[rev-vdW-DF2] splitting of an AlO adsorbate into aluminum and oxygen adatoms on the RuAl(100) face terminated by its aluminum layer (remark: this method puts whole depositions too far uphill): reaction energy (each species adsorbed separately) = 0.86 eV
[RPBE//r²SCAN+rVV10] Si(100)-(2×1), with one H on each dimer atom, etch step (*Si)2(*SiH)SiH + H(g) → (*Si)(*SiH)SiH2 + *Si (H• breaking the Si-Si back bond; doped with As; As in place of a subsurface Si, two bonds from the site), 1.18 nm² cell (remark: not checked against measurements; a state is metallic, and so sensitive to the k-mesh; for very heavy doping, and the dopant's effect is uncertain by about 0.1 eV): reaction energy (from the separated reactants to the product) = -1.75 eV
[r²SCAN+rVV10//rev-vdW-DF2] conversion of surface-bound cyclo[C(CHCH3)CHCHCHCHCH] to cyclo[C(CHCH2)CHCHCHCHCH] by O adatoms, with OH* as co-product, on Ru(0001) (remark: not checked against measurements): reaction energy (each species adsorbed separately) = 0.35 eV
[rev-vdW-DF2] surface reaction SiH3N(C(CH3)(NCH(CH3)2))(CH(CH3)2)(ads) → iPr-amd(ads) + SiH3(ads) on the Co/Si termination of CoSi(100), iPr-amd: N,N'-diisopropylacetamidinate (remark: not checked against measurements): reaction energy (each species adsorbed separately) = -0.49 eV
[optB88-vdW//r²SCAN+rVV10] amorphous SiO2 with 4.1 OH per nm², reaction tBuCOOH → O2CtBu* + H* (by O-H scission, opening one of the surface's Si-O bonds; tBuCOOH = pivalic acid), 1.45 nm² cell (remark: not checked against measurements; one patch of a glass that a learned potential made; the slab has a lower form): reaction energy (from the separated reactants to the adsorbed products, with the surface annealed) = -0.76 eV
[RPBE//rev-vdW-DF2] the reaction CH3OH* → CH3O* + H* on Si-terminated IrSi(011) (axes b < a < c) (remark: not checked against measurements): reaction energy (each species adsorbed separately) = -0.78 eV
[r²SCAN+rVV10//rev-vdW-DF2] reaction of adsorbed AlH(CH3)2F with adsorbed TiF3 to give adsorbed Al(CH3)2F and adsorbed TiHF3 on Al-terminated γ-TiAl(110) (remark: this method puts whole depositions too far uphill; the energy of spin polarization is rev-vdW-DF2's; the slab's lower magnetic state isn't used): reaction energy (each species adsorbed separately) = -0.82 eV
[rev-vdW-DF2] Cl loss from SiH3Cl* to give SiH3* and Cl* on the Si-terminated (111) facet of CoSi2 already carrying 16.1 Si adatoms per nm², 1.12 nm² cell (remark: not checked against measurements): reaction energy (each species adsorbed separately) = -0.95 eV